Simulation summary

Within MACE-MPA-0 (machine-learned potential), BaLaPd2Sb2 (space group P-3m1) is found to have an elastic constant C44 of 26.19 GPa, a polycrystalline Poisson's ratio ν (Hill average) of 0.315, a longitudinal wave speed cL in a polycrystal of 3.544 km s⁻¹, a transverse wave speed cT in a polycrystalline solid of 1.843 km s⁻¹ and a Debye temperature (elastic) of 202.7 K.
ordered Ga0.4Al0.6N (space group C2/m, no. 12) was studied in r²SCAN+D3(BJ)-ATM (remark: doubtful), where its reciprocal of the direction-averaged inverse hole effective mass equals 0.703 m_0.
A W-for-Au substitution in L12 AuCu3 (substitution level 1/8) was studied in r2SCAN, where its density of states within about 0.4 eV of the Fermi energy equals 0.368 states/eV per atom.
Within PBEsol, Zr4AsN3 (space group Pm-3m, no. 221) is found to have a transverse wave speed cT in a polycrystalline solid of 4.058 km s⁻¹ and a Debye temperature (elastic) of 557.3 K.
Within MVS, a neutral Sc vacancy (site 1 of 4) in Sc4GaAl2N7 (space group Cm) (28-atom cell) (remark: doubtful: the moment doesn't fit the electron count, so bands are partly filled on this k-mesh) is found to have a cell spin magnetic moment of 1.805 μ_B and a largest on-site spin moment of 0.302 μ_B.
Within r²SCAN+SOC, Pt7Ga2Sn (space group I4/mmm) (remark: doubtful: it includes the strain energy of another functional's geometry) is found to have a formation enthalpy of -0.41 eV per atom.
Within r2SCAN, an As-for-Se substitution in La2OSeF2 (space group R-3m, no. 166) (substitution level 1/6) is found to have a unit-cell edge length a of 4.154 angstrom, a c of 44.94 angstrom, a ⟨dNN⟩ (dopant site, 13-fold coordination) of 3.344 angstrom and a volume change per atom of 0.497 %.
A neutral vacancy on the Mn sublattice in HfNbMnCo (space group F-43m, no. 216) (supercell of 32 atoms) was studied in PBEsol, where its average outward displacement of the defect's nearest neighbors equals -0.048 angstrom and its max. displacement of host atoms equals 0.116 angstrom.
Cs2LiFeCl6(110) surface (space group Fm-3m, no. 225) (t_film = 10.6 Å) was studied in r2SCAN (remark: not the ground state), where its largest on-site spin moment equals 4.058 μ_B.
Within PBEsol, K2MgZrSe4 (space group P2/m, no. 10) is found to have a formation enthalpy of -1.32 eV per atom.
Within GAM, a (010) film of ScZrZn3 (~13 Å thick, indexed on the ordered crystal's axes, outermost Sc replaced by Mg) is found to have a density of states within about 0.2 eV of the Fermi energy of 0.660 states/eV per atom.
HoCuPb(11-20) surface (space group P63mc, no. 186) (t_film = 4.6 Å) was studied in PBEsol, where its magnetization M equals 1.20 μB/atom.
Within r²SCAN+rVV10+SOC, GaAlAsSb(100) surface (space group Pmm2, no. 25) (t_film = 18.8 Å) (remark: doubtful: it includes the strain energy of another functional's geometry) is found to have a surface formation energy of 0.80 J/m^2.
Within LDA, a sheet of Ca2PbI6 (space group P-31m) (1 layer) is found to have an electron affinity (EA) of 3.31 eV.
Within SOGGA, TiCo6Al5(010) surface (space group Cmmm, no. 65) (t_film = 6.0 Å) (remark: doubtful: it includes the strain energy of another functional's geometry) is found to have a surface formation energy of 2.50 J/m^2.
A neutral vacancy on the Rh sublattice (11-fold site) in SrRh6As4 (space group P-6m2, no. 187) (supercell of 33 atoms) was studied in HSE06, where its density of states within about 0.4 eV of the Fermi energy equals 0.342 states/eV per atom.
A sheet of cadmium iodide was studied in r²SCAN+rVV10, where its E_vac − E_VBM equals 6.64 eV.
Ca substituting for Mg in MgRh2 (space group Fd-3m) (1 in 8) was studied in HSE06, where its density of states within about 0.4 eV of the Fermi energy equals 0.555 states/eV per atom.
A sheet of Sn3Ge2S2Se8 (space group Cm, no. 8) (1 layer thick) was studied in sX-LDA, where its calculated VBM–CBM gap equals 0.75 eV.
Within HSEsol, a (001) film of Zr3As2 (about 10 Å thick, with Ti for the outermost Zr) is found to have a density of states within about 0.2 eV of the Fermi energy of 0.421 states/eV per atom, an electron spin polarization in an energy window around EF of -7.06 % and a largest on-site spin moment of 0.928 μ_B.
Within PBEsol, HfWO4(100) surface (space group P4/nmm, no. 129) (t_film = 7.1 Å) (remark: doubtful: the cells may differ in a second way, such as a distortion that only some of them made, so their differences needn't come from the stated change) is found to have a surface formation energy of 1.12 J/m^2.
NbMnFeAl(110) surface (space group F-43m, no. 216) (t_film = 6.2 Å) was studied in PBEsol+DMFT, where its maximum PM-phase persistent d-shell moment equals 2.716 μ_B and its largest unscreened (instantaneous) d-shell local moment equals 3.082 μ_B.
A neutral vacancy on the Fe sublattice in FeCoGa2 (space group P4/mmm, no. 123) (32-atom supercell, referenced to the pure elements) was studied in r2SCAN (remark: doubtful), where its ΔEf equals -1.67 eV.
Within PET-OMat-S (machine-learned potential), an As-for-Ge substitution in BaAuAl2Ge (space group I4mm, no. 107) (substitution level 1/5) is found to have a ΔE_sub of -0.34 eV.